First-principles data

Within HSE06 ΔSCF on r²SCAN+rVV10 geometries, a Cl atom (bonded to 2 Zr of the surface) of reacted SiMeCl3 (split into CH3Cl2Si (on O and Zr) and Cl (on Zr)) on bare monoclinic ZrO2(-111) (coverage 0.75 per nm²) (remark: not checked against measurements; other products may be lower) is found to have a core-level Cl 2p3/2 binding-energy shift (relative to Cl bonded to Si in gaseous SiMeCl3) of -2.91 eV.